Simulation summary

HSE run on cubic AsGa, vacancy on the As sublattice complexed with a vacancy on the Ga sublattice, charge -1, spin 1/2, about Cs symmetry, nucleus: As with 4 Ga at 2.45 to 2.47 Å, 2.47 Å from the atom with the most spin (remark: this charge is never the stable one; the isotropic part lacks core polarization; in a test radical the isotropic part was over 25% off the all-electron value) finished: A_iso(⁷⁵As) = 71.0 MHz, axial hyperfine interaction parameter b for ⁷⁵As (where A∥ = a + 2b) = 17.2 MHz
PBEsol (partly with r2SCAN force constants) + T-matrix and Boltzmann transport run on wurtzite BeO, F-for-O substitution, charge state +1, free-carrier scattering neglected, directionally averaged (remark: the same calculation in r2SCAN missed its lab check on dopants that give free carriers; the defect's scattering is probably a little low) finished: lattice thermal conductivity at room temperature for a defect concentration of 1 × 10¹⁷ cm⁻³ = 371 W/(m K), lattice thermal conductivity κL (300 K, 1e18 defects/cm³) = 369 W/(m K), κL at room temperature with 1 × 10¹⁹ defects/cm³ = 350 W/(m K), phonon thermal conductivity at room temperature and a defect density of 1 × 10²⁰ cm⁻³ = 249 W/(m K), 300 K lattice thermal conductivity at a defect density of 1E21 cm-3 = 111 W/(m K)
r2SCAN (VASP) run on Si (Fd-3m, no. 227), Te_Si at the ISF on the (111) plane, charge state 0 finished: Bader charge of Te at the site nearest the fault plane = -0.5 e, d_min(Te–Si) at the site closest to the fault plane = 2.659 Å, off-center displacement of Te at the site closest to the fault plane = 0.02 Å, Q_Bader(Te), far from the fault = -0.5 e, shortest Te–Si bond length far from the fault = 2.659 Å, distance of the Te atom from its ideal site in the bulk-like region far from the fault = 0.00 Å
r2SCAN+rVV10 run on Al2O3 (amorphous), one H2 molecule, transition state at the bottleneck of one cell, ring of 4 Al and 4 O atoms, centered 1.73 Å from the nearest atom of the unperturbed glass, shortest H–Al distance 1.83 Å (remark: a learned potential made the glass) finished: harmonic wavenumber ν̃ of the highest-frequency guest mode in a rigid glass matrix = 4090 cm^-1, harmonic wavenumber ν̃ of the 2nd highest guest mode in a rigid glass matrix = 1340 cm^-1, rigid-host harmonic frequency ω of guest mode 3 (in descending order of frequency) = 1250 cm^-1, 4th highest guest harmonic frequency in the frozen-host approximation = 1160 cm^-1, 5th highest guest harmonic frequency in the frozen-host approximation = 810 cm^-1
GGA-PBEsol run on stack of monoclinic HfO2(010) between Mo(110) electrodes with 5.6 more O per nm², interface #1 (remark: one small model of the interface; the same calculation in HSE06 failed its lab check) finished: oxide conduction band minimum relative to the Fermi level = 1.06 eV
r2SCAN+rVV10 run on clean Si(001) 2×1, reaction 2 P (top layer) → P2(g) + a dimer vacancy (desorption of a group V dimer) at the two atoms of one dimer (bare P and bare P), 2.36 nm² surface cell (remark: not checked against measurements; a spin crossing wasn't calculated; its electronic state is in doubt; no saddle was found) finished: Ea = 5.07 eV
HSE run on rutile MgF2 (P42/mnm), N on F's site finished: spectral width of the emission at room temperature (h⁺ capture, initial q = -1) = 0.84 eV
CCSD(T)//ωB97X-D3(BJ) run on the gas-phase dissociative electron attachment e⁻ + Ge2H6 → GeH2(GeH3)⁻ + H (remark: not checked against measurements) finished: thermochemical threshold at 0 K = 1.43 eV